{"formula": "K6MnO4", "sg": "P63mc", "xc": "PBE+U", "formation enthalpy [eV per atom]": -1.45}
{"formula": "K₄SbNbO₆", "sg": "P3, No. 143", "xc": "GGA-PBE", "formation enthalpy [eV per atom]": -1.81}
{"formula": "AlBN2", "sg": "Cmm2", "xc": "DFT-LDA", "remark": "doubtful: it includes the strain energy of another functional's geometry", "formation enthalpy [eV per atom]": -1.00}
{"formula": "Co₃Cu", "sg": "C2/m, No. 12", "xc": "MACE-MPA-0 (machine-learned potential)", "formation enthalpy [eV per atom]": 0.10}
{"formula": "ordered Cu₂S₀.₅Se₀.₅", "sg": "Amm2, No. 38", "xc": "DFT-LDA", "remark": "doubtful: it includes the strain energy of another functional's geometry", "formation enthalpy [eV per atom]": -0.02}
{"formula": "In₂GaAl₃N₆", "sg": "Cm, No. 8", "xc": "SevenNet-0 (machine-learned potential)", "formation enthalpy [eV per atom]": -0.74}
{"formula": "CdCuAl4O8", "sg": "F-43m", "xc": "GGA-PBE", "formation enthalpy [eV per atom]": -2.34}
{"formula": "SiGe", "sg": "R-3m", "xc": "PET-OMAD-S (machine-learned potential)", "formation enthalpy [eV per atom]": 0.01}
{"formula": "AgZn₂InSe₄", "sg": "I-42m, No. 121", "xc": "GGA-PBE", "formation enthalpy [eV per atom]": -0.55}
{"formula": "Ru4HfZrSi4", "sg": "P4/mmm", "xc": "r2SCAN meta-GGA", "formation enthalpy [eV per atom]": -0.81}
{"formula": "SnZnO2", "sg": "P21/m", "xc": "MACE-MPA-0 (machine-learned potential)", "remark": "doubtful: it includes the strain energy of another functional's geometry", "formation enthalpy [eV per atom]": -1.32}
{"formula": "Be2TaVC2", "sg": "P-6m2", "xc": "DFT-LDA", "remark": "doubtful: it includes the strain energy of another functional's geometry", "formation enthalpy [eV per atom]": -0.25}